First-principles data

According to rev-vdW-DF2, Ag₂CdSiS₃Te (010) [No. 8] (film thickness 15.7 Å) has an ionisation energy of 5.83 eV.

According to HSE, Ca3LaY3Te8 [R-3m] has a density of states within about 0.4 eV of the Fermi energy of 0.293 states/eV per atom.